Simulation summary

vdW-DF2 predicts that the (10-10) hexagonal Hf2Si surface in P-62m (12.5 Å thick film) has a work function of 3.53 eV. PET-OMAD-S (machine-learned potential) gives tetragonal Zr2Ta2Rh in I4/mmm a formation energy of -0.32 eV per atom.